Simulation summary

Calculations on oxygen vacancy near the a-Y₂O₃/a-SiO₂ interface (3.0 Å from interface 1 in a-SiO₂, coordinated by 2 Si) with TASK (remark: one site in one model; a metastable level in HSE06; a nearby site is lower; a lower state of another sort isn't counted; includes a wider rearrangement of the stack; not converged with the cell's size; the same calculation in HSE06 missed its lab check) yield a transition level above valence band of amorphous Y2O3 (+2/+1) of 3.08 eV.